- hexagonal GaN, complex of Cd substituting for Ga and P substituting for N, global-minimum configuration found for each charge state: HSE06 (remark: the pair may not be bound; not checked against measurements) variation in defect formation energy with Fermi level at the top of the valence band, charge state -1, isotropic volume change of -1.5% 423 meV, variation in defect formation energy with Fermi level at the top of the valence band, charge state -1, isotropic volume change of +1.5% -413 meV, change in defect formation energy at -2% biaxial strain in the (001) plane for charge state -1, with the Fermi level at the VBM 868 meV, change in defect formation energy at +2% biaxial strain in the (001) plane for charge state -1, with the Fermi level at the VBM -997 meV, change in defect formation energy at -1% strain under uniaxial stress along [100] for charge state -1, most favorable orientation, Fermi level at the VBM 108 meV, change in defect formation energy at +1% strain under uniaxial stress along [100] for charge state -1, most favorable orientation, Fermi level at the VBM -186 meV